Calculated properties

With SCAN+rVV10, we obtain for the (110) surface of WMoPt4 (P4/mmm) (3.9 Å film) (remark: doubtful: it includes the strain energy of another functional's geometry) a specific surface energy of 2.91 J m-2. Calculations on a neutral Al monovacancy (VAl) (4-fold site) in Ga₅Al₂N₅P₂ (P1, triclinic) (cell size N_atoms = 28) with DFT (r2SCAN) yield a largest displacement magnitude among host-lattice atoms of 0.506 Å. Calculations on Mn₃Pd₇ (C2/m, monoclinic) with DFT (LDA) (remark: not the ground state) yield a net magnetic moment μ of 1.33 Bohr magnetons per atom. Calculations on a substitutional Ta impurity (TaFe) in alpha-iron (3.12% Ta substitution) with OFR2 yield an electronic DOS in a window of about ±0.4 eV centered on the Fermi energy of 0.817 states/eV per atom, a spin polarization near the Fermi level of 30.70 %, a total magnetic moment per cell of 66.13 μB and a maximum local spin moment of 2.358 μB. With DFT (PBEsol), we obtain for a Sn atom occupying a Co lattice site (SnCo) (6-fold site) in Ti₄Co₇Ge₆ (Im3̄m, cubic) (site fraction 1/14) (remark: doubtful) a total magnetic moment per cell of 1.252 μB. Calculations on an I atom occupying a Te lattice site (ITe) (next to 2 Hg and 2 Mg) in MgHg₂Te₃ (Cm, monoclinic) (site fraction 1/18) with hybrid DFT (HSE06) yield a calculated largest energy gap near the Fermi level of 1.061 eV and a calculated energy gap between occupied and unoccupied states of 0.000 eV. With hybrid DFT (HSE06), we obtain for PtPd₈Sn₂ (Immm, orthorhombic) (remark: doubtful: it includes the strain energy of another functional's geometry) a ΔE_f of -0.48 eV/atom. With hybrid DFT (HSE06), we obtain for Y₇CoI₁₂ (R3̄, rhombohedral) a calculated largest energy gap near the Fermi level of 1.661 eV and a calculated energy gap between occupied and unoccupied states of 0.831 eV. Calculations on NbPtNi₄ (F4̄3m, cubic) with SevenNet-0 (machine-learned potential) yield a V/N of 12.5 Å³ per atom. Calculations on a Ni atom occupying a Zn lattice site (NiZn) (site 3 of 3) in MgLa₂Zn₄Si₃ (P4̄m2, tetragonal) (12.5% Ni substitution) with DFT (r2SCAN) (remark: doubtful) yield an electronic DOS in a window of about ±0.4 eV centered on the Fermi energy of 0.239 states/eV per atom. Calculations on a Lu atom occupying a Ti lattice site (LuTi) in rhombohedral barium titanate (site fraction 1/7) with DFT (PBEsol) yield a lattice parameter along the a axis of 5.693 Å, a cell parameter along the c axis of 6.987 Å, a ⟨d_NN⟩ (dopant site, 6-fold coordination) of 2.162 Å and a change in average atomic volume of 2.998 %. Calculations on a Te atom occupying a Se lattice site (TeSe) in Hf₂SnS₄Se₂ (P3̄m1, trigonal) (site fraction 1/8) with rVV10 yield a substitution energy E_sub of 0.70 eV. With HSE12+SOC, we obtain for the (110) surface of Hf₂Zn₂Ga (Cmmm, orthorhombic) (d_slab = 8.0 Å) an electronic DOS in a window of about ±0.2 eV centered on the Fermi energy of 0.572 states/eV per atom. Calculations on the (010) surface of Al2Cu (P21/m) (8.4 Å film) with DFT (r2SCAN) yield a ⟨d_NN⟩ of 2.560 Å, a film thickness t from the outermost nuclear positions of 7.028 Å and a smallest interatomic separation of 2.484 Å. Calculations on Na₂LaSbTeS₃ (Pm, monoclinic) with hybrid DFT (HSE06) yield a V/N of 26.4 Å³ per atom. With DFT (LDA), we obtain for V₂CrS₆ (C2/m, monoclinic) an electronic DOS in a window of about ±0.2 eV centered on the Fermi energy of 0.728 states/eV per atom, a spin polarization near the Fermi level of -0.91 % and a maximum local spin moment of 1.925 μB. With DFT (r2SCAN), we obtain for the (110) surface of LaCu₂SnSb (P4/nmm, tetragonal) (d_slab = 4.4 Å) (remark: doubtful: the cells may differ in a second way, such as a distortion that only some of them made, so their differences needn't come from the stated change) an E_vac − E_F of 4.05 eV. With SCAN+rVV10, we obtain for Pd₇Ge (Fm3̄m, cubic) an electronic DOS in a window of about ±0.4 eV centered on the Fermi energy of 1.096 states/eV per atom. Calculations on LuIrSn (P-62m) with DFT (r2SCAN) yield an electronic DOS in a window of about ±0.2 eV centered on the Fermi energy of 0.532 states/eV per atom. Calculations on Nb substituting for Ti (15-fold site) in Ti5Si3 (P63/mcm) (10% Nb) with MVS yield an electronic DOS in a window of about ±0.4 eV centered on the Fermi energy of 0.701 states/eV per atom. Calculations on Ge₃Si₅ (P4̄m2, tetragonal) with DD-RSH-CAM yield a calculated largest energy gap near the Fermi level of 0.953 eV and a calculated energy gap between occupied and unoccupied states of 0.953 eV. Calculations on a neutral Pd-on-Au antisite (PdAu) in Sc₄RhPd₂Au (R3̄m, rhombohedral) (vs. pure elements, 32 atoms/cell) with DFT (r2SCAN) yield an energy of formation of -0.08 eV. With hybrid DFT (HSE06), we obtain for Rb substituting for Na in K2Na2SeTe (P4mm) (1 in 8) a substitution energy E_sub of 0.74 eV. Calculations on a neutral Li monovacancy (VLi) in LiBaSb (P6₃/mmc, hexagonal) (cell size N_atoms = 24) with hybrid DFT (HSE06) yield a calculated largest energy gap near the Fermi level of 1.152 eV and a calculated energy gap between occupied and unoccupied states of 0.000 eV.